First-principles data

CuAl3 (P2/c); DFT (r2SCAN); mean Cu-site bond distance (CN = 12) 2.742 Å